Simulation summary

yttrium copper silicide Y₃Cu₄Si₂ in C2/m by LDA -> mean density of states in a window of roughly ±0.4 eV centred on EF 0.508 states/eV per atom